Simulation summary

RbCuC2 (P42/mmc), N_C center, 1/16 substitution by r2SCAN+rVV10 => substitutional energy -0.81 eV
Ti2MoAu (Fm-3m), (110) surface, 11.1 Å film by r2SCAN => vacuum work function 4.49 eV
La2TaNbO8 (C2), As_O center (site 1 of 4), 1/16 substitution by PBEsol => a 7.386 angstrom, b-axis lattice constant 11.72 angstrom, c lattice constant 5.171 angstrom, average distance from the dopant site to its nearest neighbor 2.532 angstrom, atomic volume change ΔΩ/Ω_0 8.356 %
LaSc5Zn4, (101) film, about 10 Å thick (on the ordered crystal's own axes) by HISS => vacuum work function 3.55 eV
W2MoSiC4 (P3m1), (11-20) surface, film 4.7 angstroms in thickness by mTASK => IP 4.06 eV
Co3Ni5 (P2/m), neutral C_i center, 32 atoms per supercell by r2SCAN => maximum host-atom displacement 0.138 angstrom
Zr4AuN3 (P63/mmc), neutral V_Zr center (6-fold site), pure-element reservoirs, 48-atom supercell by PBEsol => E_f 4.22 eV
Sr2PtZn7 (P-4m2), neutral Pt_Zn center (site 1 of 5), 30 atoms per supercell by HSE06 => DOS within ~0.4 eV of E_F 0.376 states/eV per atom
Zr3NbBi (C2/m), (001) surface, film 11.0 angstroms in thickness by r2SCAN => vacuum work function 4.10 eV
LiLuS2 (I41/amd), (001) surface, 8.1 Å film by r2SCAN => calculated min. direct gap 2.575 eV
InAl4As3Sb2 (Cm) by SCAN => average electron effective mass 0.10 m₀
NpSb2 (Cmce), (110) surface, film 4.3 angstroms in thickness by SOGGA => magnetic moment per atom 1.32 μB/atom